A Ga atom (bonded to 4 O; 2.71 Å from the defect) at interstitial H (charge -1; as a hydroxyl; nearest metals Ga at 2.5 Å, Ga at 2.7 Å, In at 2.8 Å, Ga at 3.2 Å and Zn at 3.2 Å) in InGaZnO₄ with an amorphous structure was studied in r²SCAN (remark: not checked against measurements; a learned potential made the glass; it may ionize in a larger cell; metals trap two of the electrons, and in HSE06 such forms are almost never as stable as charge +1; includes a lasting rearrangement of the glass; without the cell's charged background, about 0.2 eV higher per unit of positive charge; with the core hole its sign may differ), where its Ga 1s XPS binding energy shift (initial-state approximation) referenced to the mean of all Ga sites in the defect-free film equals 0.28 eV and its initial-state ΔBE(Ga 1s) vs. the same atom without the defect equals 0.17 eV.